{"formula": "In3GaAl2N6", "sg": "P3m1", "case": "Si substituting for N (next to 3 Al and 1 In), 1 in 18", "xc": "r2SCAN+D3(BJ)", "total spin magnetic moment of the cell [Bohr magnetons]": 1, "largest on-site spin moment [Bohr magnetons]": 0.203}
{"formula": "VNbN2", "sg": "P3m1, trigonal", "xc": "r2SCAN", "N(E) within ~0.4 eV of EF [states/eV per atom]": 0.519}
{"formula": "PtPd3S4", "sg": "Fmmm, orthorhombic", "xc": "MACE-MPA-0 (machine-learned potential)", "speed of sound (shear waves, polycrystal) [km s⁻¹]": 1.875, "elastic Debye temperature θD [K]": 235.4}
{"formula": "ordered Ga0.4Al0.6", "sg": "C2/m, monoclinic", "xc": "PBE+D4", "remark": "doubtful", "N(E) within ~0.4 eV of EF [states/eV per atom]": 0.361}